When gaseous GeCl2(NH2) (name: amidodichlorogermanium) is calculated with binary-encounter-Bethe (BEB) theory on Hartree-Fock orbitals with an ωB97M-V threshold (remark: not checked against measurements), the σ$_{ion}$ (total, electron impact, 10 eV) is 0.126 Å², the σ$_{ion}$ (total, electron impact, 12 eV) is 0.352 Å², the σ$_{ion}$ (total, electron impact, 15 eV) is 1.60 Å², the σ$_{ion}$ (total, electron impact, 20 eV) is 4.37 Å², the σ$_{ion}$ (total, electron impact, 30 eV) is 8.14 Å² and the σ$_{ion}$ (total, electron impact, 50 eV) is 11.1 Å². When Bi on Si's site in α-Si3N4 in P31c (on the 6c site with 4 N neighbours at a mean 1.74 Å) is calculated with DD-RSH-CAM, the nearest-neighbour distance d$_{NN}$ of Bi (neighbour: N), charge -5 is 2.40 Å and the off-centre displacement of the Bi atom at charge -5 is 1.94 Å. When three-reactant thermal ALD of cobalt on the Co(0001) facet, with a CoCl$_{2}$ dose, then a NH$_{3}$ dose, then a H$_{2}$ dose (doses: 10 Pa for 2 s then 100 Pa for 10 s then 100 Pa for 10 s, with 5 s purges) is calculated with a mean-field microkinetic model on RPBE//rev-vdW-DF2 (worse than guessing on published processes) (remark: this model missed its lab check; growth may be false or begin too cold, as the functionals may put it too far downhill), the minimum temperature of the ALD window, scanned from 50 to 400 °C is 375 °C and the maximum deposition temperature within the ALD window, scanned from 50 to 400 °C is 400 °C. When polar orthorhombic Hf$_{0.5}$Zr$_{0.5}$O$_{2}$ (space group Pca2_1) with 3.12% of the cations replaced by La and 3.12% by Ta (no applied stress, one quasirandom Hf$_{15}$Zr$_{15}$LaTaO$_{64}$ supercell, single-domain homogeneous reversal, Pbcm-mediated, O crossing from one side of the cation planes to the other) is calculated with DFT (LDA) (remark: the same calculation in r2SCAN+rVV10 missed its lab check; real films switch at far lower fields), the intrinsic switching field from the maximum slope of the energy path, forward is 16.8 MV/cm and the homogeneous-switching coercive field from the path's steepest slope, backward is 17.8 MV/cm. When a C atom (bonded to H, C and N; C-C 1.36 Å, C-N 1.37 Å) of intact adsorbed imidazole on (0001) face of ruthenium with 25% of its hcp hollows filled by oxygen in a 2×2 superstructure (at a coverage of 0.99/nm²) is calculated with r2SCAN on r2SCAN+rVV10 geometries (remark: the hole is probably overscreened in this small cell), the Bader charge on core-ionised C, counting the hole's positive charge is -0.80 e and the Bader electrons gained by the adsorbate upon core-hole creation (overestimates the charge transfer) is 0.58. We ran HSE06+rVV10 on r2SCAN+rVV10 geometries on single Ca atom on free-standing monolayer 1H-WS$_{2}$ with a V_WS3 vacancy complex (one W and three neighbouring S, cut from the upper face) (remark: not checked against measurements; leaving the opening costs more) and found that its penetration barrier from above, relative to the landing site is 1.17 eV and its through-sheet diffusion barrier from below, starting at the landing site is 1.09 eV. We ran HSE06 + Boltzmann transport with a constant mean free path on tetragonal hafnium gallium antimonide Hf$_{2}$GaSb$_{3}$ in P$\bar{4}$m2, No. 115 (relaxed using the r2SCAN functional) (remark: the same calculation in r2SCAN missed its lab check; the mean Hall coefficient's sign depends on the scattering that is assumed; so anisotropic that a polycrystal's value can lie far from the mean) and found that its low-field ordinary Hall constant at 295 K for a field applied along the a direction (positive if hole-like) is 1.81 ×10⁻¹⁰ m³/C, its 295 K low-field ordinary Hall coefficient (B along c, electrons negative, holes positive) is 2.29 ×10⁻¹⁰ m³/C and its directionally averaged low-field Hall coefficient R$_{0}$ at T = 295 K is 1.97 ×10⁻¹⁰ m³/C. We ran DFT (LDA) on monoclinic (P21/c) ZrO2 with N on 3.12% of the anion sites and H on 3.12% of the anion sites (stress-free, Zr32O60N2H2 cell) and found that its mean strain-clamped static permittivity, electronic plus ionic is 19.2, its smallest principal value of ε$_{r}$^S (static) is 16.2, its middle principal static relative permittivity at fixed strain is 20.1 and its maximum principal static dielectric constant, strain-clamped is 21.2.